reaction CpH* → (Cp)* + H* on Si-terminated ZrSi2(021) (axes c < a < b)
functional: rev-vdW-DF2
remark: this method missed its lab check
transition-state energy relative to the adsorbed reactant: 1.01 eV
E_a,app (from the gas-phase reactant): -0.48 eV

decomposition of adsorbed SiH2(CH3)2 to adsorbed SiH2CH3 and adsorbed CH3 on the Cu(111) surface
functional: optB88-vdW//rev-vdW-DF2
remark: the same calculation in rev-vdW-DF2 missed its lab check; only an estimate, as no saddle converged
transition-state energy relative to the adsorbed reactant: 1.03 eV
E_a,app (from the gas-phase reactant): 0.61 eV

the reaction SiHN(C(CH3)(NCH3))(CH3)* → SiN(C(CH3)(NCH3))(CH3)* + H* on Ru/Si-terminated CsCl-type RuSi(110)
functional: rev-vdW-DF2
remark: this method missed its lab check
transition-state energy relative to the adsorbed reactant: 1.29 eV

the reaction CH3CCHC* → CH2CCHC* + H* on Rh(111)
functional: RPBE//rev-vdW-DF2
transition-state energy relative to the adsorbed reactant: 0.59 eV

the reaction Al(CH3)2BrCl* → Al(CH3)2Br* + Cl* on Al/Sc-terminated Al3Sc(111)
functional: optB88-vdW//rev-vdW-DF2
remark: the same calculation in rev-vdW-DF2 missed its lab check
transition-state energy relative to the adsorbed reactant: 0.18 eV

the reaction CH2* → CH* + H* on Ni/Si-terminated NiSi(111)
functional: RPBE//rev-vdW-DF2
transition-state energy relative to the adsorbed reactant: 1.31 eV

the reaction SiN(CH3)2* → N(CH3)2* + Si* on Si-terminated NiSi2(111)
functional: optB88-vdW//rev-vdW-DF2
remark: the same calculation in rev-vdW-DF2 missed its lab check
transition-state energy relative to the adsorbed reactant: 0.57 eV

the reaction TiBr2* → TiBr* + Br* on Al-terminated Al3Ti(110)
functional: rev-vdW-DF2
remark: this method missed its lab check; the program warned about an electronic state
transition-state energy relative to the adsorbed reactant: 0.73 eV

elementary step CH2OH* + * → HCHO* + H* on RuAl(100) with Al termination
functional: r²SCAN+rVV10//rev-vdW-DF2
remark: the same calculation in rev-vdW-DF2 missed its lab check
transition-state energy relative to the adsorbed reactant: 0.59 eV

bond scission of adsorbed Al(CH3)3Cl that gives Al(CH3)3* and Cl* on tungsten (110)
functional: RPBE//rev-vdW-DF2
remark: a bond is so stretched that an adsorbate may be little more than its pieces; the barrier may be far too high, as the path may not begin at the reactant's lowest pose; further bonds break past the saddle
transition-state energy relative to the adsorbed reactant: 1.04 eV

the reaction Ti(N(CH3)2)* → Ti(CH3NCH2)* + H* on Si-terminated C49-TiSi2(021) (axes a < c < b)
functional: optB88-vdW//rev-vdW-DF2
remark: the same calculation in rev-vdW-DF2 missed its lab check; the barrier may be too low, as DFT didn't follow the whole path
transition-state energy relative to the adsorbed reactant: 1.05 eV

decomposition of adsorbed CHCHC to adsorbed CHC and adsorbed CH on the Co(0001) surface
functional: optB88-vdW//rev-vdW-DF2
remark: the same calculation in rev-vdW-DF2 missed its lab check; the barrier may be too low, as DFT didn't follow the whole path
transition-state energy relative to the adsorbed reactant: 0.88 eV